HSE06 predicts that interstitial oxygen close to the interface of o-Hf$_{0.5}$Zr$_{0.5}$O$_{2}$(100) with amorphous SiO$_{2}$ (0.8 Å into amorphous SiO$_{2}$ from interface 2, bonded to 1 O + 1 Si at charge +2 and to 1 Hf + 2 Si at charge -2) (remark: one site in one model; not converged with the cell's size; this method missed its lab check) has a Fermi energy, from the orthorhombic Hf$_{0.5}$Zr$_{0.5}$O$_{2}$ VBM, at which charge states 0 and -2 are equally stable of 2.80 eV, a trap depth ε(0/-2) below the o-Hf$_{0.5}$Zr$_{0.5}$O$_{2}$ CBM of 2.77 eV, a defect level (0/-2) above E$_{V}$ of a-SiO$_{2}$ of 3.27 eV and an E$_{c}$ − E(0/-2), amorphous SiO$_{2}$ of 4.20 eV. r²SCAN predicts that an O vacancy near the o-Hf$_{0.5}$Zr$_{0.5}$O$_{2}$(100)/a-Al$_{2}$O$_{3}$ interface (in orthorhombic Hf$_{0.5}$Zr$_{0.5}$O$_{2}$, 5.9 Å from interface 1, at a mixed 1Hf/2Zr coordinated site) (remark: one site in one model; the defect moves or rebonds away from this site; the same calculation in HSE06 missed its lab check) has a Fermi energy, from the orthorhombic Hf$_{0.5}$Zr$_{0.5}$O$_{2}$ VBM, at which charge states +2 and 0 are equally stable of 3.71 eV.